hydroxylated monoclinic HfO2(-111) (2.3 terminal and 2.3 bridging OH per nm²) with OH replaced by Br at 3.1 per nm², recoil ejection of Br from the surface, Br sitting 0.29 Å below the top atom, 2-fold coordinated to substrate Hf, one run after a 6.028 eV kick straight out along the normal, lateral cell area 1.31 nm², 0 K | r2SCAN molecular dynamics | outward z-displacement of Br at time 131.8 fs 3.51 Å